a short-circuited Ru(0001)/Hf$_{0.5}$Zr$_{0.5}$O$_{2}$(111)/Ru(0001) capacitor with a polar Pca2_1 film (10 cation planes thick, ordered alloy, hcp Ru strained to fit the film, abrupt single-domain model, polarization counted from cubic fluorite, planes counted from the interface that the polarization points away from) was studied in r²SCAN+rVV10 (remark: not checked against measurements), where its out-of-plane polar cation–anion displacement in cation layer 1 equals 0.16 Å, its out-of-plane polar cation–anion displacement in cation layer 2 equals 0.18 Å, its out-of-plane polar cation–anion displacement in cation layer 3 equals 0.18 Å, its out-of-plane polar cation–anion displacement in cation layer 4 equals 0.18 Å, its out-of-plane polar cation–anion displacement in cation layer 5 equals 0.18 Å and its out-of-plane polar cation–anion displacement in cation layer 6 equals 0.18 Å.